PbSiPAs [R3m], at 8 GPa
functional: rev-vdW-DF2
average volume per atom: 20.9 A^3/atom

tin monoxide, 2D sheet, uniaxially strained in-plane by +1%, normal to a shortest lattice vector
functional: rSCAN
remark: doubtful: it relaxed to a cell whose proportions differ from the given one's by over 8%
EA: 2.82 eV

ordered Hf₀.₅Zr₀.₅O₂ [No. 115], +1.6% axial strain in the [001] direction
functional: SevenNet-l3i5 (machine-learned potential)
E_strained − E_unstrained: 2.033 meV/atom
stress along the uniaxial loading direction (positive for tension): 3.451 GPa

ReNiP [No. 216]
functional: DFT-PBEsol
average volume per atom: 13.5 A^3/atom

27R-silicon carbide, uniaxial ε_[0001] = +4.5%, ε⊥ = 0
functional: MEAM (force field)
E_strained − E_unstrained: 32.34 meV/atom
stress along the uniaxial loading direction (positive for tension): 20.80 GPa

ordered Cd₀.₁₂₅Hg₀.₈₇₅S₀.₇₅Te₀.₂₅ [No. 156]
functional: Stillinger-Weber (force field)
lowest ω_opt(Γ) (< 0 if imaginary): 18.54 cm-1

pyrophanite (manganese titanate) [No. 148], (0001)-plane biaxial strain: -4.5%
functional: revTPSS
remark: doubtful
me*: 2.15 m_e

Zr₃Si₃N₈ [No. 146], -0.8% axial strain in the [0001] direction
functional: HSE06@PBE
theoretical minimum direct band gap: 3.792 eV